Computed values

Mo1 S2 Se2 V1 in P$\bar{6}$m2 | r²SCAN | density of states within about 0.4 eV of the Fermi level: 0.306 states/eV per atom | spin polarisation near the Fermi level: -31.11 % | largest spin moment on one atom: 0.959 μB
Cs1 Rb1, thin film exposing the (010) face, slab thickness of about 13 Å, surface indexed in the ordered cell | PBEsol | lattice constant a: 5.051 Å | lattice constant b: 9.159 Å | mean distance to the nearest neighbour: 4.969 Å | height between the outermost atoms: 8.477 Å
Al3 Hf2 Pd1 in R$\bar{3}$m, Co substituting for Pd, 1 of 4 replaced | PBE | lattice constant a: 5.296 Å | lattice constant c: 12.55 Å | mean distance from the doped site to its 6 nearest neighbours: 2.540 Å | change in volume per atom: -1.365 %
Cd1 Se3 Zn2 in P3m1 | LDA | formation energy: -0.61 eV per atom
Al1 In1 O3 in R32 | HSE06 | calculated band gap: 3.98 eV
orthorhombic PtSi in Pnma, (001) surface, 11.8 Å slab | PBEsol | mean distance to the nearest neighbour: 2.405 Å | distance between the film's outermost nuclei: 10.80 Å | shortest distance between two atoms: 2.368 Å
C2 N1 Ta1 Zr2 in I4/mmm, neutral H interstitial, pure-element reservoirs, 30-atom supercell | r²SCAN | formation energy: 1.38 eV
Ba1 O6 Pb1 Sn2 in Pmm2 | optB86b-vdW+U | electron effective mass: 0.22 electron masses